DFT results

Compound; Space group; Functional; Width of the hyperbolic region [eV]; Average interband contribution to Im(ε) in the 800–2500 nm range
intermetallic Ca2Ag3Sn2; C2/m; r²SCAN; 0.00; 27